Simulation summary

tetragonal Sn₂TiNbO₆ [P4/mmm] was studied in DFT-PBEsol, where its V/N equals 12.5 Å³/atom.

Within DFT-PBEsol, tetragonal ZnCdAl [P4mm] (-3% [110] uniaxial strain) is found to have a V/N of 17.8 Å³/atom.